Simulation summary

| formula | symmetry | method | E_form [eV per atom] | expt. |
|---|---|---|---|---|
| cubic CaSiO3 perovskite | No. 221 | DFT-HSE06 | -2.91 | CaSiO3 (wollastonite, P-1): formation enthalpy = -1630 kJ/mol (298 K) |
| A15 V3Pd | No. 223 | DFT-PBEsol | -0.16 | - |
| trigonal Sn2Sc2Se5 | No. 164 | r2SCAN+rVV10 | -1.22 | - |
| orthorhombic ReCoB2 | No. 38 | TM | -0.31 | - |
| rhombohedral NaRhO2 | No. 160 | RPA@r2SCAN | -1.29 | - |
| monoclinic SnReS4 | No. 8 | rVV10 | -0.32 | - |
| trigonal CaMg2S3 | No. 164 | DFT-PBEsol | -1.72 | - |
| tetragonal Mg2HgN2 | No. 139 | DFT-r2SCAN | -0.37 | - |